Computed values

## Ag2Pt, (10-11)-oriented slab, parent-cubic {511} orientation, with a thickness of about 11 Å
rev-vdW-DF2 results
computed band gap: 0.0 eV